## non-crystalline Al₂O₃ with 7.2 surface OH groups per square nanometer, reaction O-H* + MoOF4 → O-MoOF3* + HF at a full inhibitor layer of (dimethylamino)trimethylsilane (bound by SiMe3(NMe2) + H* → SiC3H9* + C2H7N; 2.7 per nm²), 1.11 nm² cell, gas at 10 Pa
transition-state theory on rev-vdW-DF2//r2SCAN+rVV10 results
remark: not checked against measurements; one patch of a glass that a learned potential made; the slab has a lower form; with estimated vibrations
Arrhenius activation energy of the reaction from the adsorbed state (400 °C): 0.90 eV
log10 of the rate constant of the reaction from the adsorbed state in s⁻¹ (400 °C): 6.5
log10 of the reverse rate constant in s⁻¹ (400 °C): 9.2
Arrhenius activation energy of desorption of the gaseous product (400 °C): 0.18 eV
log10 of the rate constant of desorption of the gaseous product in s⁻¹ (400 °C): 12.8
log10 of the reaction probability per collision (400 °C): -7.7

## bare Ru(0001), reaction MoO2Cl2 → MoO2Cl* + Cl* at a full inhibitor layer of (dimethylamino)trimethylsilane (bound by SiMe3(NMe2) → SiC5H14N* + ½ H2; 1.9 per nm²), 1.57 nm² cell, gas at 10 Pa
transition-state theory on optB88-vdW//r2SCAN+rVV10 results
remark: not checked against measurements; a lower path may exist; from a constrained structure, not a true saddle; the inhibitors move aside, over an unknown barrier; the rate leaves out the wait in a deeper state, so may be far too fast; the top may be a constrained point on the way into the layer; with estimated vibrations
Arrhenius activation energy of the reaction from the adsorbed state (400 °C): 0.36 eV
log10 of the rate constant of the reaction from the adsorbed state in s⁻¹ (400 °C): 10.4
log10 of the reverse rate constant in s⁻¹ (400 °C): -2.1
log10 of the reaction probability per collision (400 °C): -0.7

## methylated a-SiO₂ slab modeling SiOCH, bearing 2.8 Si-CH₃ groups and 1.4 OH groups per nm², reaction [C8H17O3P]H* + Ru(EtCp)2 → [C8H17O3P]Ru(EtCp)* + EtCpH (Ru(EtCp)2 = bis(ethylcyclopentadienyl)ruthenium) at a full inhibitor layer of octylphosphonic acid (bound by OctPO3H2 + OH* → PC8H18O3* + H2O; 0.7 per nm²), 1.45 nm² cell, gas at 10 Pa
transition-state theory on ωB97M-V//r2SCAN+rVV10 results
remark: not checked against measurements; an unconfirmed saddle; one patch of a glass that a learned potential made; the slab may have a lower form; with estimated vibrations
Arrhenius activation energy of the reaction from the adsorbed state (250 °C): 2.43 eV
log10 of the rate constant of the reaction from the adsorbed state in s⁻¹ (250 °C): -10.2
log10 of the reverse rate constant in s⁻¹ (250 °C): 3.8
log10 of the forward rate per site in s⁻¹, ignoring the reverse reaction (250 °C): -15.5

## non-crystalline HfO₂ with 6.7 surface OH groups per square nanometer, reaction benzotriazole → C6H4N3* + H* (by N-H scission), 1.19 nm² cell, gas at 10 Pa
transition-state theory on ωB97M-V//r2SCAN+rVV10 results
remark: r2SCAN+rVV10 missed its lab check on sticking probabilities; one patch of a glass that a learned potential made
Arrhenius activation energy of the reaction from the adsorbed state (250 °C): 0.09 eV
log10 of the rate constant of the reaction from the adsorbed state in s⁻¹ (250 °C): 11.9
log10 of the reverse rate constant in s⁻¹ (250 °C): 12.9
log10 of the forward rate per site in s⁻¹, ignoring the reverse reaction (250 °C): 4.3

## a-Si₃N₄ with 4.3 NH₂/nm² and 4.3 NH/nm², reaction N-H* + Hf(NMe2)4 → N-Hf(NMe2)3* + HNMe2 (Hf(NMe2)4 = tetrakis(dimethylamido)hafnium) at a full inhibitor layer of trichloro(propyl)silane (bound by Si(nPr)Cl3 + H* → SiC3H7Cl2* + HCl; 2.6 per nm²), less one molecule per cell,, 1.16 nm² cell, gas at 10 Pa
transition-state theory on HSE06-D3(BJ)//r2SCAN+rVV10 results
remark: not checked against measurements; its edge-sharing tetrahedra may be unusually reactive; one patch of a glass that a learned potential made; the slab has a lower form; with estimated vibrations
Arrhenius activation energy of the reaction from the adsorbed state (250 °C): 1.16 eV
log10 of the rate constant of the reaction from the adsorbed state in s⁻¹ (250 °C): -2.7
log10 of the reverse rate constant in s⁻¹ (250 °C): 9.5
log10 of the reaction probability per collision (250 °C): -16.3

## bare W(110) surface, reaction C5H14NSi* + NH3 → SiMe3(NMe2) + NH2* at a full inhibitor layer of (dimethylamino)trimethylsilane (bound by SiMe3(NMe2) → SiC5H14N* + ½ H2; 2.0 per nm²), 1.48 nm² cell, gas at 10 Pa
transition-state theory on r2SCAN+rVV10 results
remark: this method missed its lab check on layers' densities and losses; includes a rearrangement of the surface
Arrhenius activation energy of the reaction from the adsorbed state (250 °C): 0.98 eV
log10 of the prefactor of the reaction from the adsorbed state in s⁻¹ (250 °C): 12.1
log10 of the rate constant of the reaction from the adsorbed state in s⁻¹ (250 °C): 2.7

## bare Mo(110) surface, reaction Ru(EtCp)2 → C14H17Ru* + H* (by C-H scission; Ru(EtCp)2 = bis(ethylcyclopentadienyl)ruthenium) at a full inhibitor layer of butanethiol (bound by BuSH → C4H9S* + ½ H2; 5.9 per nm²), 1.54 nm² cell, gas at 10 Pa
transition-state theory on optB88-vdW//r2SCAN+rVV10 results
remark: not checked against measurements; from a constrained structure, not a true saddle; the inhibitors move aside, over an unknown barrier; with estimated vibrations
Arrhenius activation energy of the reaction from the adsorbed state (250 °C): 4.56 eV
log10 of the rate constant of the reaction from the adsorbed state in s⁻¹ (250 °C): -31.0
log10 of the reaction probability per collision (250 °C): -44.1

## TiN (100), bare, reaction MoO2Cl2 → MoO2Cl* + Cl* at a full inhibitor layer of 1-hexyne (bound by BuCCH → C6H9* + ½ H2; 5.6 per nm²), 1.78 nm² cell, gas at 10 Pa
transition-state theory on rev-vdW-DF2//r2SCAN+rVV10 results
remark: not checked against measurements; from a constrained structure, not a true saddle; the top may be a constrained point on the way into the layer; with estimated vibrations
Arrhenius activation energy of the reaction from the adsorbed state (400 °C): 0.80 eV
log10 of the rate constant of the reaction from the adsorbed state in s⁻¹ (400 °C): 6.2
log10 of the reverse rate constant in s⁻¹ (400 °C): -5.6
log10 of the reaction probability per collision (400 °C): -8.0